Computed values

formula & symmetry & case & method & remark & result \\
\hline
clean zincblende ZnS(110) & - & etch step *ZnF + HF(g) → *ZnF-F + H (on 1 S) (HF splitting its H-F bond; once the site has reacted with 1 HF), cell area 1.22 nm² & RPBE//r²SCAN+rVV10 & not checked against measurements & pre-reaction adsorption energy, negative for a bound state -0.73 eV; E(product) − E(separated reactants) 0.19 eV \\
dissociation of adsorbed H$_2$ into 2 adsorbed H atoms on Rh(211) at a Cl precoverage of 5.6 nm⁻² & - & A = 1.07 nm² & rev-vdW-DF2 & this method missed its lab check on clean surfaces' barriers; the top lies below the separated reactants or products & E$_{TS}$ − E$_{IS}$, with the adsorbed reactant as initial state -0.01 eV; E$_a$,rev (from separately adsorbed products) 0.48 eV; apparent activation energy relative to the gas-phase reactant -0.28 eV; change in apparent activation energy relative to the clean surface, both measured from the gas phase 0.29 eV \\
SrTiO$_3$ in the cubic Pm-3m structure with 12.5% of the Ti atoms replaced by Si (2.1×10²¹ cm⁻³) & - & without spin-orbit coupling, periodic arrangement of neutral dopant atoms, undoped bulk r2SCAN cell dimensions & HSE06 on r²SCAN geometries & not checked against measurements & conduction-band velocity normalised to the undoped value, after correction for supercell folding, at the energy to which one electron per dopant would fill the band 0.94; spectral weight retained by the unfolded CB at the energy that one electron per dopant would fill it to 89 %; Si contribution to the conduction band at the energy reached by filling it with one electron per dopant 0.2 %; projected weight of the undoped conduction band on the atom to be replaced, at the level one electron per dopant would reach 12 % \\
gas-phase addition WOF4 + SiCl(CH3)3 → W(Si(CH3)3(O))ClF4 & - & - & PBE0-D3(BJ)//ωB97X-D3(BJ) & not checked against measurements & 298 K activation enthalpy for the singlet channel measured from the separated-reactant asymptote 79.0 kJ/mol \\
H-passivated Si(100)-2×1 surface made up of H–Si–Si–H dimers & - & band of the umbrella of CH3 bonded to N (2 modes per cell) at the reacting site after the step Si-H* + Mo(NtBu)2(NMe2)2 → Si-Mo(NtBu)2(NMe2)* + HNMe2, simulation cell of 1.2 nm² & r²SCAN+rVV10 & not checked against measurements; the product may have lower forms & I$_{IR}$ per cell (E ⊥ surface) 1.0 km/mol \\
bare a-Al$_2$O$_3$ & - & C atom (bonded to 3 H and O) of intact adsorbed MeOH, at a coverage of 0.90/nm² & HSE06 ΔSCF on r²SCAN+rVV10 geometries & not checked against measurements; one small patch, and a learned potential made the glass; at best metastable, as a reacted form is lower & C 1s core-level shift (CLS) with respect to carbon bonded to 3 H and one O in the free methanol molecule 1.16 eV \\
3C-SiC & F-43m & Mn on Si's site, 3C polytype, charge +1, spin 1, about Td symmetry, nucleus: Si with 4 C at 1.88 to 1.89 Å, 4.36 Å from the atom with the most spin, mean of 6 alike & DD-PBE0 on HSE06 geometries & may be spin-contaminated & net unpaired spin inside the atomic Voronoi polyhedron 0.000 electrons \\
wurtzite AlN & P63mc & Pt on Al's site, charge 0, spin 3/2, about C3v symmetry, nucleus: Al with 4 N at 1.89 to 1.91 Å, 5.02 Å from the atom with the most spin & DD-PBE0 on HSE06 geometries & - & e²qQ/h of ²⁷Al 2.35 MHz; net unpaired spin inside the atomic Voronoi polyhedron 0.004 electrons \\